Simulation summary

SrCO3 (strontium carbonate) [No. 160], -0.75% isotropic strain within the (11-20) plane by MS0 → ΔE vs. the undeformed cell 0.766 meV/atom, avg. in-plane stress (+ = tension) -0.863 GPa
BaAsF [No. 63], under biaxial strain of +2% in the (001) plane, other dimensions fixed by SG4 → ΔE vs. the undeformed cell 5.368 meV/atom, avg. in-plane stress (+ = tension) 2.019 GPa
RbK2NaBr4 [No. 10], under biaxial strain of +3% in the (001) plane, other dimensions fixed by DFT (PBEsol) → ΔE vs. the undeformed cell 6.276 meV/atom, avg. in-plane stress (+ = tension) 0.915 GPa
ZnTe (zinc telluride) [No. 216], uniaxial strain ε = +1.2% along [110] by DFT (PBEsol) → ΔE vs. the undeformed cell 0.618 meV/atom, uniaxial stress σ (positive in tension) 0.761 GPa
Mg2CdHgSe4 [No. 6], under biaxial strain of +1.5% in the (100) plane, other dimensions fixed by DFT (PBEsol) → ΔE vs. the undeformed cell 2.738 meV/atom, avg. in-plane stress (+ = tension) 1.011 GPa
In4NAs3 [R3m], -2.4% biaxial strain in the (0001) plane by GFN1-xTB (tight binding) → ΔE vs. the undeformed cell 7.416 meV/atom, avg. in-plane stress (+ = tension) -1.922 GPa
Pb2SnSe2Te [No. 164], +4.5% isotropic strain within the (10-10) plane by rev-vdW-DF2 → ΔE vs. the undeformed cell 27.12 meV/atom, avg. in-plane stress (+ = tension) 2.907 GPa
Ba2AuP [Fm-3m], +0.75% biaxial strain in the (111) plane by MACE-MPA-0 (machine-learned potential) → ΔE vs. the undeformed cell 0.538 meV/atom, avg. in-plane stress (+ = tension) 0.360 GPa
CsPb2F5 [I4/mmm], -0.8% uniaxial strain along [100] by DFT (PBEsol) → ΔE vs. the undeformed cell 0.289 meV/atom, uniaxial stress σ (positive in tension) -0.597 GPa
wurtzite magnesium selenide, -3% isotropic strain within the (10-10) plane by BLYP → ΔE vs. the undeformed cell 11.01 meV/atom, avg. in-plane stress (+ = tension) -2.110 GPa
ordered Ge0.75Si0.25 [No. 156], +2% isotropic strain within the (0001) plane by r2SCAN meta-GGA → ΔE vs. the undeformed cell 10.06 meV/atom, avg. in-plane stress (+ = tension) 3.683 GPa
AlInGa2As3Sb [No. 38], +3% isotropic strain within the (001) plane by PET-MAD-S 1.6 (machine-learned potential) → ΔE vs. the undeformed cell 12.04 meV/atom, avg. in-plane stress (+ = tension) 2.452 GPa
PtAu2 [No. 12], uniaxial strain ε = +2.4% along [100] by r2SCAN+SOC (remark: doubtful) → ΔE vs. the undeformed cell 1.770 meV/atom
MgBi4O8 [No. 2], +1% isotropic strain within the (001) plane by PET-OMAD-S+D3(BJ) (machine-learned potential) → ΔE vs. the undeformed cell 1.654 meV/atom, avg. in-plane stress (+ = tension) 1.757 GPa
Ga2SSe2 [No. 44], +1% isotropic strain within the (001) plane by PET-OMat-S (machine-learned potential) → ΔE vs. the undeformed cell 1.081 meV/atom, avg. in-plane stress (+ = tension) 0.676 GPa
chalcopyrite cadmium germanium diphosphide, -1% isotropic strain within the (001) plane by DFT (PBEsol) → ΔE vs. the undeformed cell 1.386 meV/atom, avg. in-plane stress (+ = tension) -1.017 GPa